alpha-quartz O2Si, arsenic–aluminum defect pair (As(Si)–Al(Si)), net spin 1 μB at charge +1 and 0 μB at charge 0
functional: HSE06 + one-dimensional multiphonon theory
remark: from an extrapolated curve; such values missed their lab check badly, and real capture can be far faster
direct NMP hole capture cross section, 300 K, charge state 0: 2.9e-15 cm²
direct NMP hole capture cross section, 150 K, charge state 0: 4e-15 cm²
direct NMP hole capture cross section, 450 K, charge state 0: 2.5e-15 cm²
hole capture coefficient C_p at 300 K by direct multiphonon capture, initial charge state 0: 1.7e-08 cm³/s
E_a(σ_p) near 300 K, q = 0 before capture: -0.01 eV

aqueous conversion of [Y(C6H4O2)(OH)(H2O)5] (dodecahedral, singlet, ligand bound by 2 phenolic O) to [Y(C6H4O2)(OH)(H2O)3] (octahedral, singlet, ligand bound by 2 phenolic O), balanced by liquid water; ligand, in any protonation state: catecholate
functional: ωB97M-V/SMD//B3LYP-D4 with no outer waters
remark: not checked against measurements
standard Gibbs energy change at 25 °C: 2.4 kJ/mol

Si2V (P6222, hexagonal), fluorine diffusing interstitially, at the highest saddle for diffusion in three dimensions, F next to 2 Si and 1 V
functional: r²SCAN
remark: rough, from a coarse k-mesh
relaxation volume ΔV_rel: 15.5 Å^3

unmodified molybdenum (110), ordered monolayer of the carboxylic acid C12H25NO2 (R-COOH → RCOO* + ½ H2, R = 11-aminoundecyl), 4.09 molecules per nm², 2 per cell
functional: r2SCAN+rVV10 on rev-vdW-DF2 geometries
remark: not checked against measurements
φ (uncoated substrate): 4.77 eV

sinoite (N2OSi2), antimony incorporated on the silicon sublattice, net spin 1 μB at charge -2 and 0 μB at charge -3, in a metastable form at charge -2
functional: r²SCAN
remark: one charge is never the lowest (negative U); the same atoms are lower as another defect; such energies were too low in their lab check
Franck-Condon photoionization energy for electron release from charge -3: 2.24 eV
photon energy of vertical emission on hole capture at charge -3, if radiative: 3.38 eV

amorphous multicomponent oxide with In, Ga and Zn cations in a mole ratio of 2:3:1, O atom (bonded to 2 In and 2 Ga; 2.63 Å from the defect) at an O vacancy with one H 2.1 Å away (charge -1; as H on metal; the missing O was bonded to 1 In and 2 Ga; the metals nearest to the vacant site are Ga at 1.6 Å, Ga at 1.6 Å, In at 2.3 Å, Ga at 3.5 Å and Ga at 3.8 Å)
functional: r²SCAN
remark: such values missed their lab check; a learned potential made the glass; metals trap two of the electrons, and in HSE06 such forms are almost never as stable as charge +1; the sign means little, as η is near 1
C_Q(¹⁷O): 2.13 MHz
asymmetry parameter η of the electric field gradient tensor: 0.95

w-AlN, zirconium–sulfur defect pair (Zr(Al)–S(N)), in its lowest form at each charge
functional: HSE
remark: not checked against measurements
P_min (q = 0), lowest principal value of the elastic dipole tensor P_ij (P > 0 for expansion): 26.4 eV
intermediate eigenvalue of the elastic dipole tensor in charge state 0 (positive for lattice expansion): 30.7 eV
maximum eigenvalue of the elastic dipole tensor P_ij for q = 0 (positive = expansive): 30.7 eV

β-Si3N4(10-10) functionalized with NH2 at 4.5/nm² and NH at 4.5/nm², band of the scissor of NH2 bonded to Hf and Si (mixed with the scissor of NH2 bonded to Si; one mode per cell) at the reacting site after the step N-H* + HfCl4 → N-HfCl3* + HCl, 1.3 nm² cell
functional: r2SCAN+rVV10
remark: such values missed their lab check in r2SCAN+rVV10; the product may have lower forms
harmonic frequency: 1601 1/cm
harmonic band position after H → D exchange: 1179 1/cm

amorphous In-Ga-Zn oxide (In:Ga:Zn = 1:4:1), In atom (bonded to 5 O; 3.10 Å from the defect) at interstitial H (charge -1; as H on metal; nearest metals Ga at 1.7 Å, Ga at 1.8 Å, Ga at 2.6 Å, Zn at 2.7 Å and In at 3.1 Å)
functional: r²SCAN
remark: not checked against measurements; a learned potential made the glass; usually not the lowest form at this charge; without the cell's charged background, about 0.2 eV higher per unit of positive charge; with the core hole its sign may differ
initial-state In 1s core-level binding energy shift relative to the In average in the defect-free film: 0.27 eV
initial-state In 1s core-level binding energy shift relative to the same atom in the defect-free structure: -0.04 eV

lone Zr ad-atom on Mg(0001)
functional: transition-state theory on RPBE with r2SCAN+rVV10's prefactor
remark: the same calculation in r2SCAN+rVV10 missed its lab check on barriers; only a scale, as the barrier is under 3 kT
single-path hopping rate in the most favourable direction at 100 °C: 8.4e+10 s⁻¹
single-path hopping rate in the most favourable direction at 250 °C: 1.8e+11 s⁻¹
single-path hopping rate in the most favourable direction at 400 °C: 2.8e+11 s⁻¹

sapphire (Al2O3), cobalt incorporated on the aluminum sublattice, charge -1, spin 3/2, about C3 symmetry, nucleus: Al with 6 O at 1.89 to 1.93 Å, 2.7 Å from the atom with the most spin
functional: HSE
remark: the isotropic part lacks core polarization
²⁷Al isotropic hyperfine coupling constant: -0.17 MHz
b(²⁷Al) = (A_∥ − A_iso)/2: 0.94 MHz

gas-phase ligand exchange MoCp2Cl2 + Al(CH3)3 → Mo(CH3)Cp2Cl + Al(CH3)2Cl
functional: ωB97X-D3(BJ)
r(Mo–Cl) of the reacting bond in the first reactant: 2.44 Å
Mayer's bond order for the reacting molybdenum-chlorine bond in the first-listed reactant: 0.91
Hirshfeld atomic charge on molybdenum in reactant 1: 0.50 e
length of the aluminum–carbon bond that reacts in the second reactant: 1.96 Å
Mayer bond order of the reacting Al-C bond in the second reactant: 1.05
Hirshfeld charge at the Al center of the second reactant: 0.59 e